First-principles data

| Compound | System | Theory | Remark | Equilibrium charge state for any Fermi level position in the Si gap [e] |
|---|---|---|---|---|
| SiO2/Si(111) interface with a nearby oxygen vacancy | 2-coordinated site (all Si) in amorphous SiO2, 2.5 Å away from interface 2 | r²SCAN | one site in one model; shallow levels aren't counted | 0.00 |